When trigonal Ta₂Cd₄O₉ (P3̄c1) (start: r²SCAN) is calculated with G₀W₀@r2SCAN, the least direct gap by G0W0 from r2SCAN is 4.17 eV and the excess of the least direct gap over the band gap by G0W0 from r2SCAN is 0.07 eV.
When monoclinic In₄Ba₆NOClF₂₄ (Pm) (start: r²SCAN) is calculated with G₀W₀@r2SCAN, the least direct gap by G0W0 from r2SCAN is 4.14 eV and the excess of the least direct gap over the band gap by G0W0 from r2SCAN is 0.17 eV.
We ran G₀W₀@r2SCAN on tetragonal La₂CaTe₄ (I4̄2d) (start: r²SCAN) and found that its least direct gap by G0W0 from r2SCAN is 2.29 eV and its excess of the least direct gap over the band gap by G0W0 from r2SCAN is 0.00 eV.
When AlO(NO3) (Pnma) is calculated with G₀W₀@r2SCAN, the least direct gap by G0W0 from r2SCAN is 7.33 eV and the excess of the least direct gap over the band gap by G0W0 from r2SCAN is 0.21 eV.
We ran G₀W₀@r2SCAN on cubic ScTm₃S₆ (Ia3̄) (start: r²SCAN) (remark: 4f levels left out) and found that its least direct gap by G0W0 from r2SCAN is 3.69 eV and its excess of the least direct gap over the band gap by G0W0 from r2SCAN is 0.00 eV.
When orthorhombic Ti₃K₃N₅ (Cmc2₁) (start: r²SCAN) is calculated with G₀W₀@r2SCAN, the least direct gap by G0W0 from r2SCAN is 3.29 eV and the excess of the least direct gap over the band gap by G0W0 from r2SCAN is 0.10 eV.
We ran G₀W₀@r2SCAN on rhombohedral V₃BeLi₆O₃H₆F₂₃ (R3) (start: r²SCAN) and found that its least direct gap by G0W0 from r2SCAN is 8.85 eV and its excess of the least direct gap over the band gap by G0W0 from r2SCAN is 0.01 eV.
When Mg3Al3N5 (Pc) is calculated with G₀W₀@r2SCAN, the least direct gap by G0W0 from r2SCAN is 4.13 eV and the excess of the least direct gap over the band gap by G0W0 from r2SCAN is 0.00 eV.
When Na2Hg2O2(O2) (P-1) is calculated with G₀W₀@r2SCAN, the least direct gap by G0W0 from r2SCAN is 1.88 eV and the excess of the least direct gap over the band gap by G0W0 from r2SCAN is 0.00 eV.
When triclinic Li₂Se₂O₇ (P1̄) is calculated with G₀W₀@r2SCAN, the least direct gap by G0W0 from r2SCAN is 7.35 eV and the excess of the least direct gap over the band gap by G0W0 from r2SCAN is 0.00 eV.
We ran G₀W₀@r2SCAN on triclinic LiLuN₄O₁₂ (P1) (start: r²SCAN) and found that its least direct gap by G0W0 from r2SCAN is 7.96 eV and its excess of the least direct gap over the band gap by G0W0 from r2SCAN is 0.03 eV.
When tetragonal Cu₈TbK₅F₃₂ (P422) (start: r²SCAN) is calculated with G₀W₀@r2SCAN (remark: 4f levels left out), the least direct gap by G0W0 from r2SCAN is 5.57 eV and the excess of the least direct gap over the band gap by G0W0 from r2SCAN is 0.00 eV.